{"compound": "CoCu4In7", "space_group": "Cmm2", "method": "MACE-MPA-0 (machine-learned potential)", "K0 [GPa]": 61}
{"compound": "BeCd3Se2Te2", "space_group": "Pmm2, No. 25", "method": "PET-MAD-S 1.6 (machine-learned potential)", "K0 [GPa]": 47}
{"compound": "PtCuPTe2", "space_group": "Cmc2_1, No. 36", "method": "r2SCAN", "K0 [GPa]": 97}
{"compound": "Al4PNSb2", "space_group": "I-42m, No. 121", "method": "MACE-MPA-0 (machine-learned potential)", "K0 [GPa]": 84}
{"compound": "Mn6FeAlO2", "space_group": "Fm-3m", "method": "r2SCAN", "K0 [GPa]": 95}
{"compound": "LuNb2Al4", "space_group": "I4/mmm, No. 139", "method": "PBEsol", "K0 [GPa]": 121}
{"compound": "ZnGa2GeO6", "space_group": "R3, No. 146", "method": "PBEsol", "K0 [GPa]": 205}
{"compound": "Zr5O8", "space_group": "R-3m, No. 166", "method": "MACE-MPA-0 (machine-learned potential)", "remark": "doubtful: it relaxed to a cell whose proportions differ from the given one's by over 8%", "K0 [GPa]": 115}
{"compound": "SrMoFeP2", "space_group": "I-4m2, No. 119", "method": "PET-OMat-S (machine-learned potential)", "K0 [GPa]": 73}
{"compound": "BaSbO3", "space_group": "Pm-3m, No. 221", "system": "at 2 GPa", "method": "vdW-DF2", "K0 [GPa]": 120}
{"compound": "Y3Pt2Hg3", "space_group": "P-62m", "method": "SevenNet-0 (machine-learned potential)", "K0 [GPa]": 78}
{"compound": "HfTa3V4", "space_group": "P4/mmm", "method": "PET-OMat-S (machine-learned potential)", "K0 [GPa]": 154}
{"compound": "NiHgF6", "space_group": "R-3, No. 148", "method": "r2SCAN", "K0 [GPa]": 42}
{"compound": "Pd9HfPb2", "space_group": "P-3m1, No. 164", "method": "PET-OMat-S (machine-learned potential)", "K0 [GPa]": 133}
{"compound": "Ta2Re", "space_group": "I4/mmm, No. 139", "system": "on the lattice of Ta2Cr", "method": "HSE12", "K0 [GPa]": 335}
{"compound": "Sb", "space_group": "C2/m, No. 12", "method": "rVV10", "K0 [GPa]": 34, "experimental value": "Sb (trigonal, R-3m): bulk modulus = 42 GPa"}
{"compound": "Na2MgSnS4", "space_group": "I-42m, No. 121", "method": "PET-MAD-S 1.6+D3(BJ) (machine-learned potential)", "K0 [GPa]": 36}
{"compound": "Lu3Co2Zn", "space_group": "P4/mmm, No. 123", "method": "PBEsol", "K0 [GPa]": 95}
{"compound": "Lu2CN2O2", "space_group": "P6_3/mmc, No. 194", "system": "on the lattice of In2CN2O2", "method": "r2SCAN", "K0 [GPa]": 172}
{"compound": "Fe5Pt4Ni", "space_group": "Pmmm, No. 47", "method": "EAM (force field)", "K0 [GPa]": 189}
{"compound": "Li2SOH2", "space_group": "P1, No. 1", "system": "P1 order with 58% unlike pairs", "method": "MACE-MPA-0 (machine-learned potential)", "K0 [GPa]": 29}
{"compound": "NpOs2", "space_group": "Fd-3m, No. 227", "method": "r2SCAN", "K0 [GPa]": 222}
{"compound": "Ta4Pd", "space_group": "Fmmm, No. 69", "method": "MACE-MPA-0 (machine-learned potential)", "K0 [GPa]": 199}
{"compound": "Nb2Rh2GaBi", "space_group": "I-42d", "method": "MACE-MPA-0 (machine-learned potential)", "K0 [GPa]": 151}
{"compound": "TiNiSi3", "space_group": "Cmmm, No. 65", "method": "PBEsol", "K0 [GPa]": 152}
{"compound": "ZrAg2Ga", "space_group": "Fm-3m, No. 225", "method": "MACE-MPA-0 (machine-learned potential)", "K0 [GPa]": 117}
{"compound": "Mg2Cd2ZnTe5", "space_group": "Cm, No. 8", "method": "MACE-MPA-0 (machine-learned potential)", "K0 [GPa]": 36}
{"compound": "ZrZnInAl", "space_group": "Pmmm, No. 47", "method": "PET-OMat-S (machine-learned potential)", "K0 [GPa]": 94}
{"compound": "CdCN2", "space_group": "I-42d, No. 122", "method": "PET-OMAD-S (machine-learned potential)", "K0 [GPa]": 51}
{"compound": "Zn7Al", "space_group": "Fm-3m, No. 225", "method": "PBEsol", "K0 [GPa]": 87}
{"compound": "Pb2CdS2Se", "space_group": "C2/m, No. 12", "method": "PET-MAD-S 1.6 (machine-learned potential)", "K0 [GPa]": 57}
{"compound": "Ti4FeCo3", "space_group": "P4/mmm, No. 123", "method": "SevenNet-0 (machine-learned potential)", "K0 [GPa]": 180}